GGA-PBEsol predicts that orthorhombic Ta2Au in Fmmm has an electronic DOS in a window of about ±0.2 eV centered on the Fermi energy of 0.612 states/eV per atom and an avg. Fermi velocity vF of 5.132 10⁵ m/s.